First-principles data

Calculations on trigonal FeGa2O4 [P-3m1, #164] with HSE06 yield an electronic DOS in a window of about ±0.2 eV centered on the Fermi energy of 0.171 states/eV per atom, a spin polarization P close to the Fermi level of -87.42 % and a largest on-site spin moment of 3.710 μB.
Calculations on Ti3Ru [Fm-3m] with r2SCAN (remark: doubtful: the cells may be in different spin or electronic states, so their differences needn't come from the stated change) yield an electronic DOS in a window of about ±0.2 eV centered on the Fermi energy of 1.729 states/eV per atom and a mean Fermi velocity ⟨vF⟩ of 2.987 10⁵ m/s.
With AM05, we obtain for D0a TiCu3 (uniaxial ε_[010] = -3%, ε⊥ = 0) an electronic DOS in a window of about ±0.2 eV centered on the Fermi energy of 0.666 states/eV per atom.
With HSE06, we obtain for orthorhombic NiAl [Amm2, #38] an electronic DOS in a window of about ±0.2 eV centered on the Fermi energy of 0.378 states/eV per atom.
Calculations on rhombohedral BaPdAlGa [R3m, #160] (same cell size and shape as BaPdZnGa) with SCAN+rVV10 yield an electronic DOS in a window of about ±0.2 eV centered on the Fermi energy of 0.686 states/eV per atom and a mean Fermi velocity ⟨vF⟩ of 3.829 10⁵ m/s.
Calculations on tetragonal TiNbAu [P4/nmm, #129] ([100] axis strained uniaxially by +2.4%) with r2SCAN yield an electronic DOS in a window of about ±0.2 eV centered on the Fermi energy of 0.866 states/eV per atom, a strain-induced change in total energy of 3.531 meV atom⁻¹ and a uniaxial stress σ (positive in tension) of 3.015 GPa.
Calculations on CuMgPtSb [F-43m] with N12 yield an electronic DOS in a window of about ±0.2 eV centered on the Fermi energy of 0.261 states/eV per atom and a mean Fermi velocity ⟨vF⟩ of 5.862 10⁵ m/s.
With r2SCAN, we obtain for trigonal Hf3ZrB2S2 [P3m1, #156] an electronic DOS in a window of about ±0.2 eV centered on the Fermi energy of 0.363 states/eV per atom.
With HSE06, we obtain for hexagonal MnPd5 [P-62m, #189] (shear strain of +4.5% between the [1-100] and [11-20] directions) (remark: not the ground state) an electronic DOS in a window of about ±0.2 eV centered on the Fermi energy of 0.515 states/eV per atom, a spin polarization P close to the Fermi level of -59.05 %, a largest on-site spin moment of 4.485 μB, a strain-induced change in total energy of 4.818 meV atom⁻¹ and a shear stress component of 2.248 GPa.
Calculations on tetragonal Y3Au2Ga [P4/mmm, #123] with HSE06 yield an electronic DOS in a window of about ±0.2 eV centered on the Fermi energy of 0.435 states/eV per atom, a Voigt–Reuss–Hill shear modulus of 39.21 GPa, a VRH-averaged elastic modulus E of 101.0 GPa, an elastic modulus C11 of 121.0 GPa, an elastic modulus C12 of 58.29 GPa and an elastic modulus C13 of 57.98 GPa.
Calculations on cubic HfNiCuIn [F-43m, #216] with LDA yield an electronic DOS in a window of about ±0.2 eV centered on the Fermi energy of 0.400 states/eV per atom and a mean Fermi velocity ⟨vF⟩ of 4.541 10⁵ m/s.
Calculations on monoclinic W4Nb3Mo [Cm, #8] with HSE06 yield an electronic DOS in a window of about ±0.2 eV centered on the Fermi energy of 0.420 states/eV per atom.